When the (010) surface of CaCuIn2 (Cmcm) is calculated with RPBE, the E_ads(O) from RPBE is -0.94 eV, the CO adsorption energy (RPBE) is -0.58 eV and the E_ads(O) − E_ads(CO) (RPBE) is -0.36 eV.
When the (2 -3 0) Hf₁₁N₁₂ surface (P-1, no. 2) (slab: large) is calculated with RPBE, the E_ads(O) from RPBE is -1.15 eV.
When a (1 1 0) slab of blossite (copper divanadate) is calculated with RPBE (remark: relaxed again to an a axis 6% longer than its try's), the E_ads(O) from RPBE is 3.09 eV, the E_ads(Cl) from RPBE is 0.76 eV and the RPBE adsorption energy of O relative to that of Cl is 2.33 eV.
We ran RPBE on the (10-13) Sc₂Hf₃N₄ surface (P-3m1, no. 164) and found that its E_ads(O) from RPBE is -3.32 eV, its E_ads(C) from RPBE is 1.02 eV and its RPBE adsorption energy of C relative to that of O is 4.34 eV.